Q: What does LDA give for Hg_Ag in Ag2 Ge1 S1 Te2 [Cm, #8] (1 in 12) (remark: doubtful: it includes the strain energy of another functional's geometry)?
A: The ΔE_sub is -0.08 eV.

Q: What does LDA give for Ta_W (10-fold site) in Al4 W1 [Cm, #8] (1 in 6) (remark: doubtful: it includes the strain energy of another functional's geometry)?
A: The ΔE_sub is 0.22 eV.

Task: estimate the r²SCAN result for Ag_Au (site 1 of 2) in Au1 In2 [P31m, #157] (1 in 9).
Answer: ΔE_sub 0.67 eV

Q: What does GGA-PBEsol give for Zn_Al (site 4 of 6) in Ag1 Al6 Ni1 Ru2 [C2, #5] (1 in 18)?
A: The ΔE_sub is 0.76 eV.

Task: estimate the HSE result for Sc substituting for Cu in chalcopyrite CuGaS2 [I-42d] (1 in 10) (remark: doubtful: it includes the strain energy of another functional's geometry).
Answer: ΔE_sub 0.49 eV

Task: estimate the rev-vdW-DF2 result for In_Ag in Ag1 Ni1 Ru2 [Cmmm, #65] (1 in 9) (remark: doubtful: it includes the strain energy of another functional's geometry).
Answer: ΔE_sub -0.57 eV

Q: What does r²SCAN+rVV10 give for Al_Pb in O6 Pb1 Ra2 Te1 [Fm-3m, #225] (1 in 4) (remark: doubtful)?
A: The ΔE_sub is -0.87 eV.

Task: estimate the PET-OMat-S (machine-learned potential) result for Cd_Ag in Ag1 O8 P3 [C2/m, #12] (1 in 4).
Answer: ΔE_sub -0.38 eV

Q: What does r²SCAN give for B_Be in Be1 Cd1 Se2 [Pmn21, #31] (1 in 8)?
A: The ΔE_sub is 3.99 eV.

Q: What does LDA give for Mg_Ca in Ca1 Hf1 N2 [R-3m, #166] (1 in 16) (remark: doubtful: it includes the strain energy of another functional's geometry)?
A: The ΔE_sub is 1.13 eV.

Q: What does HSE give for Nb_V in N5 V2 W3 [P-6m2, #187] (1 in 8) (remark: doubtful: it includes the strain energy of another functional's geometry)?
A: The ΔE_sub is 0.07 eV.

Task: estimate the r²SCAN result for F substituting for N in HfZr2N [R-3m] (1 in 7).
Answer: ΔE_sub -0.01 eV

Q: What does r²SCAN give for Sn substituting for As (site 6 of 6) in InGa3Al2As6 [P1] (1 in 12)?
A: The ΔE_sub is 2.42 eV.

Q: What does GGA-PBEsol give for Zr_Hf in hexagonal HfB2 (1 in 8)?
A: The ΔE_sub is 0.05 eV.

Q: What does MACE-MPA-0+D3(BJ) (machine-learned potential) give for N_O (site 4 of 4) in O8 Sc1 Ta2 Y1 [C2, #5] (1 in 16)?
A: The ΔE_sub is 4.83 eV.

Task: estimate the PET-OMAD-S (machine-learned potential) result for Si substituting for Ga in InGaS3 [P61] (1 in 6).
Answer: ΔE_sub 0.40 eV

Q: What does HSE give for Se substituting for Br (6-fold site) in RbLiBr2 [P4/nmm] (1 in 16) (remark: doubtful: the cell's symmetry or starting geometry may have kept it from a lower structure)?
A: The ΔE_sub is 3.18 eV.

Q: What does GGA-PBEsol give for Mn substituting for Ni (site 2 of 4) in Sc3Ni7P4 [C2/m] (1 in 14)?
A: The ΔE_sub is 0.46 eV.

Task: estimate the MACE-MPA-0 (machine-learned potential) result for Pb_Al in B8 AlAs (1 in 18).
Answer: ΔE_sub 1.55 eV

Task: estimate the r²SCAN result for As_S (site 1 of 2) in Hg1 S2 Zn1 [Pna21, #33] (1 in 16).
Answer: ΔE_sub 2.16 eV

Q: What does GGA-PBEsol give for S substituting for Te (3-fold site) in Sb4Te3 [R-3m] (1 in 12)?
A: The ΔE_sub is -0.01 eV.

Task: estimate the HSE result for Fe_Sn in stannite Cu2HgSnSe4 [I-42m, #121] (1 in 4) (remark: doubtful: it includes the strain energy of another functional's geometry).
Answer: ΔE_sub 0.65 eV

Task: estimate the MACE-MPA-0 (machine-learned potential) result for Fe_Al in chalcopyrite CuAlS2 (1 in 8).
Answer: ΔE_sub 2.10 eV

Q: What does LDA give for Sb_Se in Cd2 Pb2 S3 Se1 [R-3m, #166] (1 in 4)?
A: The ΔE_sub is 1.91 eV.

Task: estimate the LDA result for Au substituting for Y (site 1 of 2) in cubic Y2O3 [Ia-3] (1 in 16) (remark: doubtful: it includes the strain energy of another functional's geometry).
Answer: ΔE_sub 10.81 eV

Q: What does SevenNet-0 (machine-learned potential) give for F_O in O1 Sc1 [P63/mmc, #194] (1 in 18)?
A: The ΔE_sub is 1.17 eV.

Task: estimate the r²SCAN result for Ga_Al in Al1 N2 Ti1 [I-42d, #122] (1 in 8).
Answer: ΔE_sub 2.05 eV

Q: What does GGA-PBEsol give for Te_I (3-fold site) in C1 I12 Zr6 [R-3, #148] (1 in 24)?
A: The ΔE_sub is 0.50 eV.

Task: estimate the r²SCAN+SOC result for Ta_Zr in C6 Ti3 V1 Zr2 [P4/mmm, #123] (1 in 8) (remark: doubtful: it includes the strain energy of another functional's geometry).
Answer: ΔE_sub -0.42 eV

Q: What does HSE give for Ag_Na in H3 N1 Na1 O3 P1 [P63, #173] (1 in 6) (remark: doubtful: the cell isn't fully relaxed)?
A: The ΔE_sub is 3.37 eV.

Task: estimate the BLYP result for Y_La in La1 Ni1 O4 Sr1 [Cmcm, #63] (1 in 4) (remark: doubtful: it includes the strain energy of another functional's geometry).
Answer: ΔE_sub 0.00 eV

Q: What does MACE-MPA-0 (machine-learned potential) give for Ge_As in As1 In2 La5 [I4/mcm, #140] (1 in 4)?
A: The ΔE_sub is 0.91 eV.